First-principles data

Formula & Symmetry & Functional & Remark & Magnetization M [Bohr magnetons per atom] \\
\hline
hexagonal CaLi2C & #191 & r²SCAN & - & 0.00 \\
KMnO2 & C2/m & r²SCAN & - & 1.00 \\
orthorhombic CuRh2Si & #62 & r²SCAN & the magnetic order is undecided & 0.07 \\
C15 Rh2La & - & r²SCAN & - & 0.00 \\
usovite-type Cr2CuCaBa2F14 & - & r2SCAN+U & the magnetic order is undecided & 0.25 \\
tetragonal BaLi4 & #139 & GGA-PBE & - & 0.00 \\
Sr6Ni3N & P-3m1 & r²SCAN & - & 0.00 \\
tetragonal Al3Os2 & #139 & GGA-PBE & - & 0.00 \\
orthorhombic TlSH & #63 & r2SCANh & - & 0.00 \\
tetragonal MgLi8Ge & #115 & GGA-PBE & - & 0.00 \\
orthorhombic ZrH & #62 & r²SCAN & - & 0.00 \\
orthorhombic MoTe3 & #44 & r2SCAN+D4 & the magnetic order is undecided & 0.00 \\